Calculated properties

The (100) surface of CaMnAsH (P4/nmm) (7.6 Å film) was studied in r²SCAN, where its magnetic moment equals 1.15 μB per atom. a (100)-oriented Sc4Ge2O surface (#139) (4.1 Å thick film) was studied in GGA-PBEsol, where its density of states within about 0.2 eV of the Fermi level equals 1.533 states/eV per atom. Within GGA-PBEsol, a (11-20)-oriented YScPd2Ga2 surface (#164) (8.8 Å thick film) is found to have a computed band gap of 0.00 eV. Within LAK, the (010) surface of CaHOAt (C2/m) (10.4 Å film) is found to have an electron affinity of 2.31 eV. Within r2SCAN+D3(BJ)-ATM, a neutral O vacancy (next to 1 O) in Ag6TeO8 (#148) (relative to the pure elements, supercell of 30 atoms) is found to have a formation energy of 0.05 eV. a (100)-oriented IrPdGe2 surface (#31) (5.4 Å thick film) was studied in LDA, where its work function equals 4.95 eV. Ag3InP2O8 (C2/m) was studied in GGA-PBEsol (remark: doubtful), where its hole mass (harmonic mean over directions) equals 5.052 m_e. Within GGA-PBEsol, chalcopyrite ZnSiAs2 is found to have a formation energy of -0.17 eV per atom. In experiments on it, the formation enthalpy is -92.9 kJ/mol. Within GGA-PBEsol, Ir8Ni3 (#12) is found to have a volume of 13.2 Å³ per atom. The (111) surface of Se (Pm-3m) (6.4 Å film) was studied in LDA, where its density of states within about 0.2 eV of the Fermi level equals 0.755 states/eV per atom. B at the Ge position in perovskite ZnGeO3 (#62) (12.5% B substitution) was studied in LDA, where its net spin moment of the cell equals 1 μB and its largest spin moment on one atom equals 0.522 μB. Within BEEF-vdW, a (110)-oriented Ca3CuN2O surface (#123) (9.8 Å thick film) is found to have a computed band gap of 0.00 eV.